First-principles data

[r2SCAN+rVV10] bare m-ZrO2(-111) surface, ligand transfer O* + SOCl2 → O-SOCl* + Cl*, which hands Cl to a top Zr atom (originally bonded to 6 O), lateral cell area of 1.33 nm² (remark: the ligand ends on another atom): Cl-Zr distance in the product between the atoms that were meant to bond = 3.14 Å